DFT results

- Nb₃Sb (space group Pm3̄n), +0.8% biaxial strain in the (001) plane: SevenNet-l3i5 (machine-learned potential) strain energy 2.131 meV atom⁻¹, average in-plane stress (σxx + σyy)/2 (tensile > 0) 2.253 GPa
- TaWMo₂Se₈ (space group Pmm2), +3% biaxial strain in the (010) plane, other dimensions held: PBE+D3(BJ) strain energy 23.15 meV atom⁻¹, average in-plane stress (σxx + σyy)/2 (tensile > 0) 5.898 GPa
- ordered Mg₀.₅Zn₀.₅O (space group P4̄m2), +0.75% biaxial strain in the (001) plane: rigid-ion Morse (force field) strain energy 0.270 meV atom⁻¹, average in-plane stress (σxx + σyy)/2 (tensile > 0) 0.473 GPa
- PdAuSn₈ (space group C222), +1.6% uniaxial strain along [010]: PET-MAD-S 1.6 (machine-learned potential) strain energy 0.892 meV atom⁻¹, uniaxial tensile stress (negative in compression) 0.732 GPa
- perovskite barium metastannate, -1.2% biaxial strain in the (110) plane: PBE strain energy 4.099 meV atom⁻¹, average in-plane stress (σxx + σyy)/2 (tensile > 0) -3.666 GPa
- Ba3SnO4, sheet, +1% uniaxial strain along a shortest lattice vector: PBEsol strain energy 0.227 meV atom⁻¹, in-plane uniaxial stress (+ tensile, − compressive) 0.260 N/m
- ordered Ta₀.₂₅Nb₀.₇₅As₀.₅P₀.₅ (space group Cm), +2% biaxial strain in the (001) plane, other dimensions held: PBEsol strain energy 16.12 meV atom⁻¹, average in-plane stress (σxx + σyy)/2 (tensile > 0) 7.787 GPa
- carbon (space group Fd3̄m), -1.5% biaxial strain in the (001) plane, other dimensions held: LCBOP (force field) strain energy 9.810 meV atom⁻¹, average in-plane stress (σxx + σyy)/2 (tensile > 0) -19.06 GPa
- Na3HfF8 (space group Cmcm), -4.5% biaxial strain in the (010) plane: PET-OMAD-S (machine-learned potential) strain energy 16.08 meV atom⁻¹, average in-plane stress (σxx + σyy)/2 (tensile > 0) -4.038 GPa
- ordered Ge₁.₅Si₁.₅N₄ (space group Imm2), +2% biaxial strain in the (001) plane: PBEsol strain energy 10.24 meV atom⁻¹, average in-plane stress (σxx + σyy)/2 (tensile > 0) 8.881 GPa
- t-hafnium(IV) oxide, +2.4% uniaxial strain along [001]: PBEsol strain energy 5.405 meV atom⁻¹, uniaxial tensile stress (negative in compression) 6.795 GPa
- KIn₂CSb (space group P4mm), +3% biaxial strain in the (001) plane, other dimensions held: PBE (remark: doubtful) strain energy 13.63 meV atom⁻¹
- 2H-copper indium oxide, +1.6% biaxial strain in the (11-20) plane, other dimensions held: PBE strain energy 6.607 meV atom⁻¹, average in-plane stress (σxx + σyy)/2 (tensile > 0) 4.791 GPa
- Na₂H₄NiSe₂O₁₀ (space group P1̄), +1% biaxial strain in the (100) plane: MACE-MPA-0 (machine-learned potential) strain energy 0.560 meV atom⁻¹, average in-plane stress (σxx + σyy)/2 (tensile > 0) 0.779 GPa
- ScBiAl₂O₆ (space group R3), +1% biaxial strain in the (0001) plane: SevenNet-l3i5 (machine-learned potential) strain energy 2.650 meV atom⁻¹, average in-plane stress (σxx + σyy)/2 (tensile > 0) 3.943 GPa
- ferroelectric lithium metaniobate (space group R3c), +3% biaxial strain in the (0001) plane, other dimensions held: LDA strain energy 13.85 meV atom⁻¹, average in-plane stress (σxx + σyy)/2 (tensile > 0) 7.211 GPa